DFT results

formula; system; theory; remark; ¹⁷O QCC (C_Q) [MHz]
low-density amorphous structure of InGaZnO4 at 5.53 grams per cubic centimetre; "O atom (bonded to 3 Ga; 2.50 Å from the defect) at an O vacancy holding one H (charge +1; as H on metal; the missing O was bonded to 3 Ga and 1 Zn; nearest metals Ga at 2.1 Å, Zn at 2.2 Å, Ga at 2.4 Å, Ga at 2.5 Å and Ga at 3.1 Å)"; HSE06 on r2SCAN geometries; "such values missed their lab check; a learned potential made the glass; the structure isn't a minimum in HSE06"; 5.80